First-principles data

formula & symmetry & system & functional & remark & result \\
\hline
Ga$_{2}$MgTe$_{4}$ & #97 & - & GGA-PBEsol & - & DOS within ~0.2 eV of E$_{F}$ 0.103 states/eV per atom \\
ReZr2S2Se4 & P3m1 & - & TASK & - & DOS within ~0.2 eV of E$_{F}$ 0.286 states/eV per atom \\
PbTh & #221 & - & WC & - & DOS within ~0.2 eV of E$_{F}$ 1.757 states/eV per atom \\
Zr$_{2}$HfN & #71 & +1.5% biaxial strain in the (001) plane & TM & - & DOS within ~0.2 eV of E$_{F}$ 0.527 states/eV per atom; mean Fermi velocity ⟨v$_{F}$⟩ 3.751 10⁵ m/s \\
Ni$_{2}$CoMgB & #123 & - & MGGAC & doubtful: the average over energy may be far from the value at the Fermi level itself, and can even change the other way & DOS within ~0.2 eV of E$_{F}$ 0.338 states/eV per atom \\
Mo$_{2}$VSiN$_{2}$ & #99 & - & LAK & - & DOS within ~0.2 eV of E$_{F}$ 0.534 states/eV per atom \\
TaK$_{2}$Br$_{6}$ & #225 & - & LAK & - & DOS within ~0.2 eV of E$_{F}$ 0.980 states/eV per atom \\
CrV3C2N2 & P-6m2 & - & r²SCAN & - & DOS within ~0.2 eV of E$_{F}$ 0.491 states/eV per atom; spin polarization ratio near the Fermi energy 22.05 %; maximum local spin moment 0.949 μB \\
TaNb2W4Mo & R-3m & - & GGA-PBEsol & - & DOS within ~0.2 eV of E$_{F}$ 0.489 states/eV per atom; Hill-averaged shear modulus G$_{H}$ 109.6 GPa; E$_{Hill}$ 289.1 GPa; c$_{11}$ 401.3 GPa; c$_{12}$ 194.2 GPa; c$_{13}$ 198.8 GPa \\
Cu3AgIn5 & I-4m2 & - & r²SCAN & - & DOS within ~0.2 eV of E$_{F}$ 0.295 states/eV per atom \\
L12 Cu$_{3}$Pd & - & -1% uniaxial strain along [001] & r²SCAN & - & DOS within ~0.2 eV of E$_{F}$ 0.362 states/eV per atom; mean Fermi velocity ⟨v$_{F}$⟩ 7.304 10⁵ m/s; E$_{strain}$ 0.386 meV atom⁻¹; longitudinal stress in uniaxial tension (+) or compression (−) -0.906 GPa \\
Pt$_{2}$La$_{2}$SiGe$_{3}$ & #38 & +3% uniaxial strain along [001] & GGA-PBEsol & - & DOS within ~0.2 eV of E$_{F}$ 0.367 states/eV per atom; longitudinal stress in uniaxial tension (+) or compression (−) 2.945 GPa \\
In$_{2}$Au$_{6}$Ag & #12 & - & SCAN & - & DOS within ~0.2 eV of E$_{F}$ 0.298 states/eV per atom \\
Al$_{2}$PtIrMg$_{4}$ & #187 & +2% biaxial strain in the (0001) plane, other dimensions held & r²SCAN & - & DOS within ~0.2 eV of E$_{F}$ 0.474 states/eV per atom; mean biaxial stress (tension positive) 5.152 GPa \\
Ta$_{2}$Se & #129 & -3% biaxial strain in the (001) plane & LDA & - & DOS within ~0.2 eV of E$_{F}$ 0.750 states/eV per atom \\
Al$_{5}$CuFeLa & #44 & +6.75% shear strain between [001] and [010] & GGA-PBEsol & - & DOS within ~0.2 eV of E$_{F}$ 0.507 states/eV per atom; E$_{strain}$ 12.43 meV atom⁻¹; shear stress τ 3.429 GPa \\
MnNbZn6 & P4/mmm & - & HSE & - & DOS within ~0.2 eV of E$_{F}$ 0.230 states/eV per atom; spin polarization ratio near the Fermi energy -8.71 %; maximum local spin moment 4.155 μB \\
PdTa$_{4}$ & #69 & - & GGA-PBEsol & - & DOS within ~0.2 eV of E$_{F}$ 1.069 states/eV per atom \\
Pd$_{2}$Mo & #63 & - & revTPSS & - & DOS within ~0.2 eV of E$_{F}$ 0.559 states/eV per atom \\
Co$_{7}$Ni$_{2}$ & #71 & on the lattice of Ni2Cu7 & r²SCAN & - & DOS within ~0.2 eV of E$_{F}$ 0.828 states/eV per atom; spin polarization ratio near the Fermi energy -68.58 %; maximum local spin moment 2.009 μB \\
Hf$_{3}$Si & #63 & - & LAK & - & DOS within ~0.2 eV of E$_{F}$ 0.500 states/eV per atom \\
TiAu4 & I4/m & +2% biaxial strain in the (001) plane, other dimensions held & r2SCAN+rVV10+SOC & doubtful: the average over energy may be far from the value at the Fermi level itself, and can even change the other way & DOS within ~0.2 eV of E$_{F}$ 0.601 states/eV per atom \\
AuCaBa$_{6}$ & #139 & - & r²SCAN & - & DOS within ~0.2 eV of E$_{F}$ 1.276 states/eV per atom \\
RhCu$_{4}$ & #87 & - & r²SCAN & - & DOS within ~0.2 eV of E$_{F}$ 0.427 states/eV per atom \\
Cu$_{6}$Si & #166 & - & r2SCAN+rVV10 & - & DOS within ~0.2 eV of E$_{F}$ 0.272 states/eV per atom \\
P$_{2}$Te$_{3}$ & #12 & - & rev-vdW-DF2 & doubtful: it relaxed to a cell whose proportions differ from the given one's by over 8% & DOS within ~0.2 eV of E$_{F}$ 0.109 states/eV per atom; Hill-averaged shear modulus G$_{H}$ 22.19 GPa; E$_{Hill}$ 55.19 GPa; c$_{11}$ 86.57 GPa; c$_{12}$ 23.27 GPa; c$_{13}$ 17.04 GPa \\
MnTi$_{2}$ScO$_{6}$ & #146 & - & r²SCAN & - & DOS within ~0.2 eV of E$_{F}$ 0.397 states/eV per atom; spin polarization ratio near the Fermi energy 93.04 %; maximum local spin moment 4.483 μB \\
CoNi3SiGe & P3m1 & at 6 GPa & r²SCAN & - & DOS within ~0.2 eV of E$_{F}$ 0.542 states/eV per atom \\
Mn$_{2}$Ge & #194 & - & WC & - & DOS within ~0.2 eV of E$_{F}$ 0.942 states/eV per atom; spin polarization ratio near the Fermi energy -20.15 %; maximum local spin moment 2.090 μB; magnetocrystalline anisotropy energy (positive for an easy axis) 0.171 meV atom⁻¹; MAE density (easy axis if positive) 2.240 MJ/m³; orbital magnetic moment of the most magnetic element 0.038 μB \\
Pt$_{5}$Pd & #12 & at 5 GPa & SG4 & - & DOS within ~0.2 eV of E$_{F}$ 1.710 states/eV per atom \\
Ni$_{4}$Fe$_{3}$Ta$_{2}$ & #12 & on the lattice of V2Fe3Ni4 & r²SCAN & - & DOS within ~0.2 eV of E$_{F}$ 0.696 states/eV per atom; spin polarization ratio near the Fermi energy -39.45 %; maximum local spin moment 2.239 μB \\
ScTaFeGe2 & C2/m & - & AM05 & - & DOS within ~0.2 eV of E$_{F}$ 0.474 states/eV per atom \\